We ran vdW-DF-cx on ZnHgMg2Te4 in R3m and found that its electron effective mass is 0.10 m_e.
We ran TASK on LiBiO2 in P63/mmc and found that its electron effective mass is 0.45 m_e.
We ran DFT (PBEsol) on MgMnTeO6 in P312 (at 2 GPa) (remark: not the ground state) and found that its electron effective mass is 0.82 m_e.
When Sc2GaN3 in Imm2 is calculated with DFT (PBEsol), the electron effective mass is 0.69 m_e.
When C38H22 in P21/c (at 1 GPa) is calculated with PBEsol+D3 (remark: doubtful), the electron effective mass is 3.06 m_e.
When wolframite NbInO4 is calculated with vdW-DF2, the electron effective mass is 1.08 m_e.
We ran DFT (r2SCAN) on PbCu3InS4 in Ama2 and found that its electron effective mass is 0.46 m_e.
When C6N6O3 in P21 (under biaxial strain of +1.5% in the (001) plane) is calculated with rVV10 (remark: doubtful: the cell may not be fully relaxed), the electron effective mass is 2.57 m_e.